clean Ru(0001) surface, reaction Mo(NtBu)2(NMe2)2 → C12H29MoN4* + H* (by C-H scission; Mo(NtBu)2(NMe2)2 = bis(tert-butylimido)bis(dimethylamido)molybdenum), 1.57 nm² surface unit cell by optB88-vdW//r²SCAN+rVV10 (remark: r2SCAN+rVV10 missed its lab check on barriers) → activation barrier from the adsorbed state 0.48 eV, transition-state energy referenced to the reactants at infinite separation -2.87 eV
wurtzite Al0.67Sc0.33N doped with 2.08% Gd on the cation sites, relaxed lattice parameters and positions (zero stress), one Al31Sc16GdN48 SQS, no configurational averaging by r²SCAN+rVV10 (remark: this method missed its lab check) → ε∞ (E ⊥ c) 5.06, electronic dielectric constant along [0001] 5.27